First-principles data

## zinc-blende SiGe, (H$_\text{i}$ + V$_\text{Si}$) complex, an ordered alloy, charge -1, spin 1, about C3v symmetry
r2SCAN on HSE06 geometries results
total spin population on the Ge atoms: 1.26 electrons
total spin population on the H atoms: 0.07 electrons
total spin population on the Si atoms: 0.67 electrons

## hexagonal GeO$_{2}$, V$_\text{Ge}$, charge -1, spin 1/2, about C1 symmetry
HSE results
remark: this charge is never the stable one
total spin population on the Ge atoms: -0.01 electrons
total spin population on the O atoms: 1.01 electrons